| formula | system | theory | remark | reverse activation barrier from the separately adsorbed products [eV] |
|---|---|---|---|---|
| the reaction Si2H6* → 2 SiH3* on Mo(110) precovered with 3.6 Br per nm² | 1.12 nm² cell | rev-vdW-DF2 | this method missed its lab check on clean surfaces' barriers; an adsorbed state may be short-lived; only an estimate, as no saddle converged; further bonds break past the saddle; the top lies below the separated reactants or products | 2.13 |